Simulation summary

HfV3Si4 in Pm
functional: DFT-PBE
ρ$_{calc}$: 6.407 g cm⁻³
average distance from each atom to its closest neighbor: 2.471 Å
a-axis length: 4.933 Å
cell length b: 3.698 Å
cell length c: 6.306 Å
∠(a, c) of the conventional cell: 91.44 degrees

trigonal LaYTe$_{3}$ (lanthanum yttrium telluride) in P3m1
functional: DFT-PBEsol
ρ$_{calc}$: 6.028 g cm⁻³
average distance from each atom to its closest neighbor: 3.117 Å
a-axis length: 4.964 Å
cell length c: 7.884 Å
average distance from the Te site to the atoms in its nearest-neighbour shell: 3.468 Å

tetragonal MgGeSi$_{2}$N$_{4}$ in I$\bar{4}$
functional: DFT (LDA)
ρ$_{calc}$: 3.888 g cm⁻³
average distance from each atom to its closest neighbor: 1.858 Å
a-axis length: 4.789 Å
cell length c: 7.789 Å
average Si-site bond length (4 nearest neighbors): 1.742 Å

MoGeSi in I4mm
functional: DFT-PBE
ρ$_{calc}$: 7.527 g cm⁻³
average distance from each atom to its closest neighbor: 2.636 Å
a-axis length: 3.277 Å
cell length c: 8.082 Å
average Mo-site bond length (10 nearest neighbors): 2.677 Å

SbTaN2O in Fmmm
functional: DFT-PBEsol
ρ$_{calc}$: 8.953 g cm⁻³
average distance from each atom to its closest neighbor: 2.061 Å
a-axis length: 7.705 Å
cell length b: 8.031 Å
cell length c: 8.314 Å
average Sb-site bond length (8 nearest neighbors): 2.671 Å

cubic germanium nitride (Ge$_{3}$N$_{4}$) in I$\bar{4}$3d, -2.25% (110) biaxial strain
functional: DFT-PBE
ρ$_{calc}$: 5.791 g cm⁻³
average distance from each atom to its closest neighbor: 1.842 Å
shortest Ge–X distance (X in the first shell): 1.840 Å
maximum distance from Ge to its first-shell neighbors: 1.860 Å
strain along the (110) plane normal: 1.246 %
experiment: unstrained Ge3N4 (phase not stated): density 5.25 g/cm³ (300 K)

triclinic MgCdZn$_{2}$O$_{4}$ (magnesium cadmium zinc oxide) in P1, P1 chemical order, 73% hetero-pairs
functional: DFT-PBE
ρ$_{calc}$: 5.141 g cm⁻³
average distance from each atom to its closest neighbor: 2.016 Å
a-axis length: 6.416 Å
cell length b: 6.746 Å
cell length c: 7.945 Å

rhombohedral CdSb$_{2}$TiS$_{6}$ in R3
functional: DFT-PBEsol
ρ$_{calc}$: 4.474 g cm⁻³
average distance from each atom to its closest neighbor: 2.480 Å
a-axis length: 6.662 Å
cell length c: 17.27 Å
average Cd-site bond length (6 nearest neighbors): 2.700 Å

macedonite (lead titanate), +3.6% (100) biaxial strain
functional: DFT-PBEsol
ρ$_{calc}$: 7.643 g cm⁻³
average distance from each atom to its closest neighbor: 1.991 Å
shortest Ti–X distance (X in the first shell): 1.752 Å
maximum distance from Ti to its first-shell neighbors: 2.041 Å
strain along the (100) plane normal: -2.428 %
experiment: unstrained PbTiO3 (tetragonal perovskite, P4mm): density 7.97 g/cm³

polar corundum GaFeO$_{3}$
functional: DFT-r2SCAN
remark: not the ground state
ρ$_{calc}$: 5.779 g cm⁻³
average distance from each atom to its closest neighbor: 1.941 Å
a-axis length: 5.042 Å
cell length c: 13.59 Å
average Ga-site bond length (6 nearest neighbors): 2.003 Å
experiment: GaFeO3 (phase not stated): density 5.53 g/cm³ (Ga(2-x)Fe(x)O3 with x about 1, orthorhombic)

Ba2ZnWO6 in Fm-3m, +1.2% uniaxial strain along [110]
functional: DFT-PBEsol
ρ$_{calc}$: 7.740 g cm⁻³
average distance from each atom to its closest neighbor: 2.132 Å
shortest O–X distance (X in the first shell): 1.929 Å
maximum distance from O to its first-shell neighbors: 2.136 Å
average transverse strain: -0.348 %

tetragonal Al$_{5}$P$_{4}$As in I$\bar{4}$m2
functional: DFT-PBE
ρ$_{calc}$: 2.593 g cm⁻³
average distance from each atom to its closest neighbor: 2.397 Å
a-axis length: 3.925 Å
cell length c: 27.74 Å
average Al-site bond length (4 nearest neighbors): 2.403 Å